Calculated properties

[r2SCAN+rVV10] KNiGe (P4/nmm) (remark: the magnetic order is undecided): net moment = 0.1 μB/atom
[r2SCAN] Cs3Mn2Fe4As6 (Fmmm): net moment = 0.0 μB/atom